DFT results

* hexagonal MoNbSe4 (molybdenum niobium selenide) [P-6m2, #187], tungsten incorporated on the molybdenum sublattice, on 1 of 4 sublattice sites: rev-vdW-DF2 energy of substitution 0.38 eV
* chalcopyrite CuInTe2, mercury incorporated on the indium sublattice, on 1 of 8 sublattice sites: PBE energy of substitution 0.59 eV
* TiTaCN [R3m], Nb substituting for Ta, 1 in 7: PBEsol energy of substitution 0.04 eV
* TiNbAl6 [P4/mmm], Sn substituting for Al (next to 8 Al and 4 Nb), 1 in 24: PBEsol energy of substitution 0.90 eV
* rhombohedral LiOsO3 (lithium osmium oxide) [R-3c, #167], bismuth incorporated on the osmium sublattice, on 1 of 8 sublattice sites: PBE (remark: doubtful) energy of substitution 0.80 eV
* trigonal ordered Hf0.6Zr0.4Se2 [P-3m1, #164], antimony incorporated on the selenium sublattice (site 1 of 5), on 1 of 30 sublattice sites: r²SCAN (remark: doubtful: it includes the strain energy of another functional's geometry) energy of substitution 3.01 eV
* monoclinic Se [C2, #5], substitutional antimony impurity (site 2 of 2), +2% biaxial strain in the (11-20) plane, 1/24 doping: PBE (remark: doubtful: it includes the strain energy of another functional's geometry) energy of substitution -0.16 eV
* Sc2BiSbSe4Te2 [P1], S substituting for Te (next to 2 Bi and 1 Sb), 1 in 6: PBE+D3(BJ) energy of substitution -0.43 eV
* monoclinic Cd4Hg2S5Se [Cm, #8], tellurium incorporated on the sulfur sublattice (site 1 of 5), on 1 of 15 sublattice sites: r²SCAN (remark: doubtful: it includes the strain energy of another functional's geometry) energy of substitution 0.60 eV
* rhombohedral perovskite KNbO3, strontium incorporated on the potassium sublattice, on 1 of 7 sublattice sites: vdW-DF (remark: doubtful: it includes the strain energy of another functional's geometry) energy of substitution -2.21 eV
* trigonal PtSeTe [P3m1, #156], bismuth incorporated on the tellurium sublattice, on 1 of 9 sublattice sites: PET-OMat-S (machine-learned potential) energy of substitution 0.09 eV
* tetragonal intermetallic SrAl4 [I4/mmm, #139], zinc incorporated on the aluminum sublattice (4-fold site), on 1 of 20 sublattice sites: PBE (remark: doubtful: it includes the strain energy of another functional's geometry) energy of substitution -0.09 eV
* orthorhombic NbMoS4 (niobium molybdenum sulfide) [Pmma, #51], bismuth incorporated on the niobium sublattice, on 1 of 4 sublattice sites: PBE+D3(BJ) energy of substitution 5.53 eV
* monoclinic S2Se3TeZn6 [Pm, #6], chlorine incorporated on the selenium sublattice (site 3 of 3), on 1 of 6 sublattice sites: r²SCAN energy of substitution 1.44 eV
* orthorhombic ZrO2 (zirconium oxide) [Pca2_1, #29], nitrogen incorporated on the oxygen sublattice (3-fold site), on 1 of 16 sublattice sites: SevenNet-0 (machine-learned potential) energy of substitution 5.12 eV
* monoclinic BaIO2Sc [C2/c, #15], sulfur incorporated on the iodine sublattice, on 1 of 6 sublattice sites: r²SCAN (remark: doubtful: it includes the strain energy of another functional's geometry) energy of substitution 2.45 eV